Simulation summary

Compound; Symmetry; Case; Method; Remark; 200 K lattice thermal conductivity [W/(m K)]; 400 K lattice thermal conductivity [W/(m K)]; 600 K lattice thermal conductivity [W/(m K)]
wurtzite AlN; P63mc; interstitial Zn, neutral, 1e20 defects/cm³, averaged over directions; r²SCAN + T-matrix and Boltzmann transport; this method missed its lab check; 159; 92.5; 69.1
4H-SiC; P6₃mc; Sc atom occupying a C lattice site, 4H polytype, hexagonal (h) C site, charge +1, Sc relaxed off the site, like an interstitial beside a vacancy, no free-carrier scattering, 1e20 defects/cm³, averaged over directions; PBEsol (partly with r²SCAN force constants) + T-matrix and Boltzmann transport; "the same calculation in r2SCAN missed its lab check on dopants that give free carriers; the defect's scattering is probably a little low; from a small supercell, whose images affect the defect strongly"; 280; 119; 82.0
ZnInGaO₄; R3m; Ti atom occupying a Ga lattice site, ordered model, charge +1, no free-carrier scattering, 1e20 defects/cm³, averaged over directions; r²SCAN + T-matrix and Boltzmann transport; "this method missed its lab check on dopants that give free carriers; the defect's scattering is probably a little low; the real, disordered material conducts heat much less well"; 41.6; 16.9; 10.6
α-Al₂O₃; -; P atom occupying an O lattice site, charge -1, no free-carrier scattering, 1e20 defects/cm³, averaged over directions; r²SCAN + T-matrix and Boltzmann transport; "this method missed its lab check on dopants that give free carriers; the defect's scattering is probably a little low"; 48.1; 21.6; 14.8
C; Fd-3m; Al on C's site, charge -1, no free-carrier scattering, 1e20 defects/cm³; HSE06 (partly with r²SCAN force constants) + T-matrix and Boltzmann transport; the same calculation in r2SCAN missed its lab check on dopants that give free carriers; 1830; 648; 505